Within r²SCAN, Ta diffusion along the Σ7 (21-30)[0001] symmetric tilt grain boundary in hcp Ru (remark: this method missed its lab check) is found to have a segregation energy from the energetically most favorable site in bulk ruthenium (negative if exothermic) of -1.02 eV.